zinc blende gallium arsenide [F-43m], boron–copper complex (B_{Ga}–Cu_{Ga}), charge state -2; r²SCAN (remark: such values missed their lab check; one k-point can split like atoms by about 0.3 eV); initial-state As 3d binding-energy shift from the perfect crystal (one atom 1.2 Å from the defect's centre) -0.72 eV; initial-state As 3d binding-energy shift from the perfect crystal (mean over 2 atoms 2.9 Å from the defect's centre) -0.20 eV; initial-state As 3d binding-energy shift from the perfect crystal (mean over 2 atoms 3.1 Å from the defect's centre) -0.92 eV; initial-state As 3d binding-energy shift from the perfect crystal (one atom 3.9 Å from the defect's centre) -0.14 eV; initial-state As 3d binding-energy shift from the perfect crystal (one atom 4.1 Å from the defect's centre) -0.88 eV
zinc blende aluminum arsenide [F-43m], substitutional selenium on the arsenic site (Se_{As}), charge state +1; r²SCAN (remark: such values missed their lab check; one k-point can split like atoms by about 0.3 eV); initial-state As 3d binding-energy shift from the perfect crystal (mean over 12 atoms 4.0 Å from the defect's centre) 0.36 eV